HSE06 predicts that a neutral H interstitial in LaRuRhAs2 (I-4m2) (25-atom cell) has a D(E) averaged from about 0.4 eV below to about 0.4 eV above EF of 0.353 states/eV per atom.

GAM predicts that beta-CeZnPO has a D(E) averaged from about 0.4 eV below to about 0.4 eV above EF of 1.591 states/eV per atom, a spin polarisation in the vicinity of the Fermi level of 98.42 % and a maximum spin magnetic moment on a single atom of 1.013 μ_B.

rev-vdW-DF2 predicts that MnAsSe4 (P-1) has a D(E) averaged from about 0.4 eV below to about 0.4 eV above EF of 0.416 states/eV per atom, a spin polarisation in the vicinity of the Fermi level of 4.69 % and a maximum spin magnetic moment on a single atom of 2.672 μ_B.

LDA predicts that a neutral Al vacancy (VAl) in LaNi2Al3 (P6/mmm) (calculated in a cell of 36 atoms) has a D(E) averaged from about 0.4 eV below to about 0.4 eV above EF of 0.652 states/eV per atom.

HISS gives a neutral Ga vacancy (11-fold site) in BaNi4Ga6 (P-6m2) (33-atom cell) a D(E) averaged from about 0.4 eV below to about 0.4 eV above EF of 0.324 states/eV per atom.

HISS predicts that a neutral La vacancy (VLa) (site 4 of 5) in La12AgAl3 (P4/mmm) (calculated in a cell of 32 atoms) has a D(E) averaged from about 0.4 eV below to about 0.4 eV above EF of 0.930 states/eV per atom.

HSE06 gives a Hf substitutional on Ca (HfCa) (next to 6 As and 6 Cu) in Ca3Cu2Ni2As4 (P-3m1) (sublattice concentration 1/9) a D(E) averaged from about 0.4 eV below to about 0.4 eV above EF of 0.287 states/eV per atom.

r²SCAN predicts that TaWMo2N4 (P-3m1) has a D(E) averaged from about 0.4 eV below to about 0.4 eV above EF of 0.351 states/eV per atom.